Simulation summary

## BiSbTe$_3$ (C2/m, #12)
PBE+D3(BJ) results
lattice constant a: 20.21 Å
lattice constant b: 4.328 Å
lattice constant c: 7.510 Å
density: 7.270 g/cm³
mean distance to the nearest neighbour: 3.048 Å
β of the conventional cell: 97.03 °

## ordered NbSe$_{0.5}$Te$_{1.5}$, atomically thin sheet
DFT (PBEsol) results
lattice constant a: 3.550 Å
lattice constant b: 6.215 Å
mean distance to the nearest neighbour: 2.671 Å
height between the outermost atoms: 3.770 Å
mean distance from Se to its 3 nearest neighbours: 2.561 Å

## Sb4STe5 (P1)
PBE+D3(BJ) results
lattice constant a: 4.209 Å
lattice constant b: 7.277 Å
lattice constant c: 10.17 Å

## ordered Ge$_{0.75}$Si$_{0.25}$ (R3m, #160)
DFT (PBE) results
lattice constant a: 4.014 Å
lattice constant c: 19.66 Å
density: 4.465 g/cm³
mean distance to the nearest neighbour: 2.441 Å
shortest distance between two atoms other than H: 2.424 Å